Simulation summary

We ran DFT-r2SCAN on monoclinic NbTa2SbO10 in Cm and found that its cell parameter a is 7.714 Å, its unit-cell parameter b is 7.676 Å, its cell parameter along the c axis is 6.830 Å and its β (conventional cell) is 107.4 deg.
We ran DFT-r2SCAN on Zn-site Se (Se_{Zn}) in ilmenite-type zinc metagermanate (sublattice concentration 1/8) and found that its cell parameter a is 5.002 Å, its cell parameter along the c axis is 14.01 Å, its average distance from the dopant site to its 3 nearest neighbors is 2.001 Å and its relative change in volume per atom is 2.567 %.
We ran DFT-r2SCAN on As-site Ga (Ga_{As}) in trigonal Bi2Hf4SbAs in P-3m1 (sublattice concentration 1/4) and found that its cell parameter a is 4.028 Å, its cell parameter along the c axis is 13.49 Å, its average distance from the dopant site to its 6 nearest neighbors is 2.677 Å and its relative change in volume per atom is 0.283 %.
We ran DFT-r2SCAN on tetragonal CuRh2Mo in I4/mmm and found that its cell parameter a is 3.871 Å and its cell parameter along the c axis is 7.291 Å.
When S-site N (N_{S}) in rhombohedral ordered GaSe0.5S0.5 in R-3m (sublattice concentration 1/8) is calculated with r2SCAN+D3(BJ), the cell parameter a is 3.660 Å, the cell parameter along the c axis is 46.23 Å, the average distance from the dopant site to its 3 nearest neighbors is 1.934 Å and the relative change in volume per atom is -3.189 %.
When Ge-site Si (Si_{Ge}) (8-fold site) in monoclinic hafnium digermanide (HfGe2) in C2/c (sublattice concentration 1/20) is calculated with DFT-r2SCAN, the cell parameter a is 3.778 Å, the unit-cell parameter b is 15.04 Å, the cell parameter along the c axis is 3.740 Å, the average distance from the dopant site to its 8 nearest neighbors is 2.730 Å and the relative change in volume per atom is -0.451 %.
We ran DFT-r2SCAN on HfNiAl in P-62m and found that its cell parameter a is 6.828 Å and its cell parameter along the c axis is 3.422 Å.
When Sc-site Hf (Hf_{Sc}) in cubic GaNiCoSc in F-43m (sublattice concentration 1/8) is calculated with DFT-r2SCAN, the cell parameter a is 6.001 Å, the average distance from the dopant site to its 8 nearest neighbors is 2.591 Å and the relative change in volume per atom is 0.310 %.
When In-site Cd (Cd_{In}) (8-fold site) in monoclinic In3Zn8La3 in C2/m (sublattice concentration 1/6) is calculated with DFT-r2SCAN, the cell parameter a is 14.39 Å, the unit-cell parameter b is 9.641 Å, the cell parameter along the c axis is 4.506 Å, the average distance from the dopant site to its 2 nearest neighbors is 2.682 Å and the relative change in volume per atom is -0.406 %.
When SnSe (Fm-3m) is measured, a = 5.99 Å (NaCl type, 298 K). We ran DFT-r2SCAN on NaCl-type stannous selenide and found that its cell parameter a is 6.022 Å.
When BeHg4Se5 in I-4 is calculated with DFT-r2SCAN, the cell parameter a is 9.395 Å and the cell parameter along the c axis is 5.987 Å.
We ran DFT-PBEsol on O-site N (N_{O}) (5-fold site) in orthorhombic perovskite ytterbium orthochromite (sublattice concentration 1/24) and found that its cell parameter a is 5.487 Å, its unit-cell parameter b is 7.403 Å, its cell parameter along the c axis is 5.115 Å, its average distance from the dopant site to its 2 nearest neighbors is 1.857 Å and its relative change in volume per atom is -0.118 %.